First-principles data

Cu3TiTe2S2 [No. 35] was studied in phonons alone in PBEsol, at 300 K, where its electronic mean free path ℓ at T = 300 K equals 3.5 nm. KLiBe2F6 [No. 4] was studied in r2SCAN+rVV10, where its calculated Eg equals 8.0 eV. BaTl [Pm-3m] was studied in HSE, where its volume per atom equals 39 Å³/atom. AgZn2GaTe4 [No. 121] was studied in r2SCAN+rVV10, where its volume per atom equals 29 Å³/atom. Li2AgBr3 [No. 164] was studied in PBEsol, Reuss's bound at 300 K, where its PBEsol Reuss bulk modulus KR at 300 K equals 28 GPa. Within r2SCAN+rVV10, Cs2KSc3Hf2S10 [Cm] (remark: without LO-TO splitting) is found to have a highest optical phonon frequency at Γ of 369 cm⁻¹. Within r2SCAN, static, by perturbation theory, NaTeO3 [R3] is found to have a powder-averaged static SHG coefficient of 35.12 pm/V and a largest static nonlinear optical coefficient d for parallel polarisations of 50.21 pm/V. Within GGA-PBEsol, Sr3CdZn5O9 [No. 9] is found to have a net magnetization of 0.0 μB/atom. potassium tetrafluorozincate [No. 139] was studied in r²SCAN, where its high-frequency dielectric constant equals 2.10, its minimum optical vibrational frequency equals 108 cm⁻¹, its highest zone-centre vibrational frequency including the LO shift equals 479 cm⁻¹, its total bandwidth of hyperbolic dispersion equals 218 cm⁻¹ and its ω_min of the polar optical modes equals 120 cm⁻¹. CrVO4-type InPO4 [Cmcm] was studied in evGW0, where its calculated Eg equals 5.7 eV. In experiments on it, the band gap is 3.8 eV. ScI3Cl2 [No. 15] was studied in r2SCAN, of the electrons alone, at long wavelengths, where its birefringence magnitude equals 0.897 and its optical refractive index equals 2.176. Within r²SCAN, IrPt2B3 [No. 194] is found to have a formation enthalpy of 0.0 eV/atom. Within Boltzmann equation in PET-MAD, on a structure that the potential relaxed and DFT didn't, PtSnO4 [No. 10] (temperature: 300, grain: 20) is found to have a relative coherence contribution to the lattice thermal conductivity at 300 K (BTE, machine-learned potential) of 1 %, a 4-phonon scattering normalised by total scattering for heat-transporting modes at 300 K (phonon Boltzmann equation, MLFF) of 15 %, a phonon mean-free-path at a normalised accumulated thermal conductivity of 0.5 at 300 K (Peierls–Boltzmann equation, ML interatomic potential) of 43.4 nm and a mean LTC in 20 nm grains at 300 K from Boltzmann transport calculations using a machine-learned force field of 9.15 W/(m·K). YAs2P3 [P21/m] was studied in r²SCAN, where its ρ equals 4.16 g/cm³, its formation energy with respect to competing phases equals 115 meV atom⁻¹ and its cohesion energy equals 3.86 eV/atom. lithium hexafluorophosphate [No. 14] was studied in r2SCAN+rVV10, where its volume per atom equals 11 Å³/atom. Within PET-OMat, Reuss's bound at 300 K (on a structure that the potential relaxed and DFT didn't), Th2MoC2 [No. 139] is found to have a Reuss-averaged bulk modulus BR at 300 K (ML potential) of 139 GPa.